Simulation summary

amorphous InGaZnO4, In atom (with a share of the trapped electrons; neighbours O at 2.17, 2.20, 2.22 and 2.25 Å; nearest metal In at 2.84 Å; 2.03 Å from the defect) at an O vacancy (charge 0; the missing O was bonded to 2 In, 1 Ga and 1 Zn; nearest metals In at 2.0 Å, In at 2.1 Å, Ga at 2.4 Å, Zn at 2.4 Å and In at 3.2 Å) | r²SCAN (remark: not checked against measurements; a learned potential made the glass; with the core hole its sign may differ) | initial-state In 1s binding-energy shift (relative to its element's mean in the defect-free film): 0.31 eV | initial-state In 1s binding-energy shift (relative to the same atom without the defect): 0.47 eV